First-principles data

Ti<sub>6</sub>Nb<sub>2</sub>N<sub>8</sub>Te [Cmmm, no. 65], nonmagnetic calculation; DFT-r2SCAN; density: 5.50 g/cm³; cohesive energy: 6.35 eV/atom; states at Fermi level: 0.426 per eV per atom
Zn<sub>3</sub>W<sub>3</sub>O<sub>8</sub> [P6<sub>3</sub>mc, no. 186]; DFT-r2SCAN; volume: 13.1 Å³ per atom